Computed values

rev-vdW-DF2 run on MoNb5N6 [P-62m] finished: ΔHf = -1.2 eV per atom
r²SCAN run on tetragonal Ga₂CS [I4̄2d, No. 122], (100)-plane biaxial strain: -1.2% finished: lowest zone-centre optic mode frequency (negative when imaginary) = 117.4 cm-1, average high-frequency dielectric constant = 7.231, n∞ (orientational average) = 2.689